Relaxed structures from a DFT study of the gas-phase oxidative addition RhCl(CO)2 + PH3 → RhH(PH2)Cl(CO)2

They can include metastable forms and fragments. Learned potentials proposed many of the starting structures.

A free molecule (2 C, 1 Cl, 3 H, 2 O, 1 P and 1 Rh atoms, singlet), relaxed in ωB97X-D3(BJ):
10
pbc="F F F"
Rh -0.569 -0.266 0.163
C -1.051 1.22 1.324
O -1.365 2.075 1.991
C -0.342 -1.758 -1.067
O -0.248 -2.625 -1.784
Cl -2.535 -1.289 0.855
H 0.283 0.695 -0.782
P 1.692 0.239 0.204
H 1.88 1.647 0.183
H 2.256 0.062 -1.087
